r²SCAN gives the complex formed by a Be dopant on a B site and a N-on-B antisite in h-BN (space group P6$_3$/mmc, #194) (+1 charge state, lattice parameters fixed at experimental values) (remark: such values missed their lab check) a defect-induced change in the 1s binding energy of one nitrogen atom 0.7 Å from the center of the defect (initial-state model, relative to the perfect crystal) of 3.68 eV, a defect-induced change in the 1s binding energy of one nitrogen atom 1.3 Å from the center of the defect (initial-state model, relative to the perfect crystal) of 9.11 eV, a defect-induced change in the 1s binding energy of one nitrogen atom 1.8 Å from the center of the defect (initial-state model, relative to the perfect crystal) of 4.36 eV, a defect-induced change in the 1s binding energy of one nitrogen atom 2.0 Å from the center of the defect (initial-state model, relative to the perfect crystal) of -0.27 eV, a defect-induced change in the 1s binding energy of one nitrogen atom 2.6 Å from the center of the defect (initial-state model, relative to the perfect crystal) of 4.39 eV and a defect-induced change in the 1s binding energy of one nitrogen atom 2.7 Å from the center of the defect (initial-state model, relative to the perfect crystal) of -0.77 eV.
r²SCAN gives the complex formed by a Sc dopant on an Al site and a N interstitial in wurtzite AlN (in the q = -3 charge state) (remark: such values missed their lab check) a defect-induced change in the 1s binding energy of one nitrogen atom 1.1 Å from the center of the defect (initial-state model, relative to the perfect crystal) of -3.68 eV, a defect-induced change in the 1s binding energy of one nitrogen atom 1.9 Å from the center of the defect (initial-state model, relative to the perfect crystal) of -2.88 eV, a defect-induced change in the 1s binding energy of one nitrogen atom 2.0 Å from the center of the defect (initial-state model, relative to the perfect crystal) of -2.91 eV, a defect-induced change in the 1s binding energy of one nitrogen atom 2.6 Å from the center of the defect (initial-state model, relative to the perfect crystal) of -1.70 eV, an initial-state N 1s core-level binding-energy shift relative to the perfect crystal (single atom 2.9 Å from the defect center, lower value of the 2 inequivalent sites at that distance) of -1.57 eV and an initial-state N 1s core-level shift (CLS, binding-energy scale) from pristine bulk for one atom in the shell 2.9 Å from the defect center, higher in value of the shell's 2 site classes of -1.45 eV.